Simulation summary

Calculations on BaHfAs2O8 (P-3) with MACE-MPA-0+D3(BJ) (machine-learned potential) yield a shear modulus (Hill average) of 24.83 GPa, a Young's modulus (Hill average) of 61.05 GPa, an elastic constant C11 of 74.80 GPa, an elastic constant C12 of 5.45 GPa, an elastic constant C13 of 31.23 GPa and an elastic constant C33 of 53.45 GPa.

Calculations on CdI2-type zirconium(IV) telluride with HSE06+D3(BJ) (remark: without LO-TO splitting) yield a top optical phonon of 242 cm⁻¹.

With r2SCANh, we obtain for H₈PNF₂ (F4̄3m) a theoretical band gap of 7.36 eV.

With HSE, we obtain for FrRbTiCl₆ (F4̄3m) a theoretical band gap of 3.67 eV.

With r2SCAN+D3(BJ), we obtain for As₄SeS₃Br₄ (Cm) an energy of formation of -0.41 eV per atom.

With GGA-PBEsol, we obtain for Cu₂In (Cmcm) (under 8 GPa pressure) (remark: without LO-TO splitting) a top optical phonon of 241 cm⁻¹.

Calculations on ZnGa₂Se₄ (zinc selenogallate) (P4̄2m) with DFT-LDA yield a lowest optical phonon at the zone centre (negative if imaginary) of 75.41 cm⁻¹.

With GGA-PBEsol, we obtain for BAl₂As₂Sb (Pm) (remark: doubtful) a mean electronic relative permittivity of 11.13 and a long-wavelength refractive index (mean over directions) of 3.337.

With PET-OMat-S (machine-learned potential), we obtain for A15 V₃Ir (Pm3̄n) (under +1.5% shear between [001] and [110]) (remark: doubtful: the differences between the cells may be largely numerical noise or rounding; without LO-TO splitting) a top optical phonon of 332 cm⁻¹.

With GGA-PBEsol, we obtain for ZrTaAl₄ (F4̄3m) an energy of formation of -0.35 eV per atom.

Calculations on MnNiO₂ (Cmmm) with HSE (remark: doubtful) yield a theoretical band gap of 1.09 eV.

Calculations on InAl2P2As (I-4m2) with MACE-MPA-0 (machine-learned potential) yield a shear modulus (Hill average) of 36.06 GPa, a Young's modulus (Hill average) of 94.18 GPa, an elastic constant C11 of 143.2 GPa, an elastic constant C12 of 38.30 GPa, an elastic constant C13 of 66.59 GPa and an elastic constant C33 of 100.2 GPa.